First-principles data

* otherwise hydrogen-saturated 2×1 silicon (001) surface, band of the antisymmetric Si-H stretch of SiH2 bonded to Cl and Sn (one mode per cell) at the reacting site after the step SiH2Cl2(g) → SiH2Cl* + Cl* (at the two atoms of one dimer (bare Si and bare Sn)), slab model with a cell area of 2.4 nm²: PBEsol (remark: not checked against measurements; the product may have lower forms) integrated IR absorption intensity per cell, polarised along the surface normal 3.2 km/mol
* amorphous SiO2 with 4.1 OH per nm², band of the Si-O stretch of OH bonded to Si (mixed with the motion of the slab's own bonds; the higher in wavenumber of 2 such; one mode per cell) at the reacting site before the step O-H* + Si(nPr)Cl3 → O-Si(nPr)Cl2* + HCl, 1.5 nm² cell: rev-vdW-DF2 (remark: not checked against measurements; one small patch, and a learned potential made the glass) integrated IR absorption intensity per cell, polarised along the surface normal 48 km/mol
* β-Si3N4(0001) with 6.0 NH2 and 6.0 NH per nm², band of the twist of NH2 bonded to Hf and Si (one mode per cell) at the reacting site after the step N-H* + Hf(NEtMe)4 → N-Hf(NEtMe)3* + HNEtMe, 1.5 nm² cell: PBEsol (remark: not checked against measurements; the product may have lower forms) integrated IR absorption intensity per cell, polarised along the surface normal 1.0 km/mol
* Ge(110) slab with H atoms on the remaining surface sites, band of the antisymmetric Si-Cl stretch of Cl bonded to Si (one mode per cell) at the reacting site after the step SiH2Cl2(g) → SiHCl2* + H* (at two bonded surface atoms (bare Ge and bare Ge)), slab model with a cell area of 1.4 nm²: PBEsol (remark: not checked against measurements; the product may have lower forms) integrated IR absorption intensity per cell, polarised along the surface normal 0.0 km/mol
* hydroxylated (0001) surface of α-Al2O3 at a bridging OH coverage of 15.3 nm⁻², band of the bend of OH bonded to two Al and Hf (mixed with the bend of OH bonded to two Al; the 2nd highest in wavenumber of 3 such; 2 modes per cell) at the reacting site after the step O-H* + Hf(OMe)4 → O-Hf(OMe)3* + MeOH, slab model with a cell area of 1.4 nm²: PBEsol (remark: not checked against measurements; the product may have lower forms) integrated IR absorption intensity per cell, polarised along the surface normal 55 km/mol
* clean AlN(10-10), band of the Al-N stretch of NH bonded to Al and N (mixed with the skeletal bend at NH2 bonded to Al and N; one mode per cell) at the reacting site after the step N2H4(g) → N2H3* + H* (at two bonded surface atoms (bare Al and bare N)), slab model with a cell area of 1.2 nm²: PBEsol (remark: not checked against measurements; the product may have lower forms) integrated IR absorption intensity per cell, polarised along the surface normal 5.0 km/mol
* aminated monoclinic HfO2(001), with 3.8 bridging NH2 and 3.8 bridging OH per nm², band of the wag of NH2 bonded to two Hf (mixed with the twist of NH2 bonded to two Hf; 4 modes per cell), 1.1 nm² cell: rev-vdW-DF2 (remark: not checked against measurements) integrated IR absorption intensity per cell, polarised along the surface normal 2.3 km/mol
* (0001)-oriented SiC (4H polytype) with one OH bonded to each uppermost silicon atom, band of the rock of CH3 bonded to Si (mixed with the antisymmetric Si-C stretch of CH3 bonded to Si; the 2nd highest in wavenumber of 3 such; 2 modes per cell) at the reacting site after the step O-H* + SiMe3(NMe2) → O-SiMe3* + HNMe2, slab model with a cell area of 1.0 nm²: rev-vdW-DF2 (remark: not checked against measurements; an idealized termination; the product may have lower forms) integrated IR absorption intensity per cell, polarised along the surface normal 2.1 km/mol
* clean Si0.5Ge0.5(001)-2×1, band of the wag of AsH2 bonded to Si (one mode per cell) at the reacting site after the step AsH3(g) → AsH2* + H* (at the two atoms of one dimer (bare Si and bare Si)), 2.5 nm² cell: rev-vdW-DF2 (remark: not checked against measurements; the product may have lower forms) integrated IR absorption intensity per cell, polarised along the surface normal 3.5 km/mol